Calculated properties

- a shorted capacitor of tetragonal (P4mm) KNbO3 (001) between V(001) electrodes, 16 cation planes thick, ending in NbO2 below and KO above, bcc V strained to fit the film, abrupt single-domain model, polarized away from the top interface, reached by spontaneous reversal from the opposite polarity: LDA on r2SCAN+rVV10 geometries (remark: not checked against measurements; the electrode is strained by up to 5.8%; sensitive to the k-mesh; carriers spilled into the film in r2SCAN+rVV10, so barriers and fields reflect a pinned band edge, not the interface) out-of-plane electric field in the film (negative if it opposes the polarization) 0.5 MV/cm